| compound | case | theory | remark | result |
|---|---|---|---|---|
| O-vacancy defect with NH added, near the a-HfO$_{2}$/a-InGaZn$_{4}$O$_{7}$ heterointerface | at a depth of 0.6 Å in amorphous InGaZn$_{4}$O$_{7}$ from interface 1 | DFT-HSE06 | one site in one model; a metastable level; the passivant doesn't stay bonded at the defect; this method missed its lab check | defect level (+2/+1) above E$_{V}$ of a-InGaZn$_{4}$O$_{7}$ 1.39 eV |
| an O vacancy with added H and F near the interface of amorphous Al2O3 on amorphous InGaZn4O7 | 0.2 Å into the amorphous Al2O3 from interface 1 | DFT-HSE06 | one site in one model; one charge is only metastable; this method missed its lab check | defect level (+2/+1) above E$_{V}$ of a-InGaZn$_{4}$O$_{7}$ 4.74 eV; defect level (+2/0) above E$_{V}$ of a-InGaZn$_{4}$O$_{7}$ 2.83 eV |